DFT results

DFT-r2SCAN gives Ge5Si3 (P-43m) a lowest q = 0 optical phonon frequency ν_opt (minus sign if imaginary) of 94.75 cm-1.
PET-OMAD-S (machine-learned potential) predicts that LiCNS (R3m) (remark: without LO-TO splitting) has a highest optical phonon frequency at Γ of 2178 cm-1.
DFT-PBEsol predicts that L12 TiIr3 (Pm-3m) (+2% (001) biaxial strain, out-of-plane dimension fixed) (remark: without LO-TO splitting) has a highest optical phonon frequency at Γ of 195 cm-1.
Measurements on unstrained MoS2 (3R, R3m) find a = 3.16, c = 18.33 Å and a density of 5.0098 g/cm³ (single crystal). HSE06+D3 predicts that 3R-MoS2 (R3m) (-1% uniaxial strain along [1-100]) has a unit-cell parameter a of 3.114 Å, a c of 18.68 Å, a crystal density of 5.052 g/cc, a mean nearest-neighbour distance of 2.373 Å, a smallest first-neighbour distance of molybdenum of 2.373 Å and a longest Mo–neighbour distance in the first coordination sphere of 2.382 Å.
DFT-PBEsol predicts that Li2InYSe4 (P2/m) (remark: doubtful) has an average high-frequency dielectric constant of 8.630 and a directionally averaged long-wavelength refractive index of 2.938.
PET-OMAD-S (machine-learned potential) gives Ag2Ga2SSe3 (C2) a formation energy from the elements of -0.44 eV per atom.
rVV10 predicts that VMoS2Se2 (P-6m2) has a second-order elastic constant C13 of 16.40 GPa, a second-order elastic constant C33 of 50.11 GPa, a second-order elastic constant C44 of 11.70 GPa, a highest spin magnetic moment among all atomic sites of 0.766 Bohr magnetons and a ν_VRH of 0.257.
DFT-HSE06 predicts that Ru2IrNi2Al5 (P4mm) (+1.5% uniaxial strain along [100]) has a calculated electronic band gap of 0.00 eV.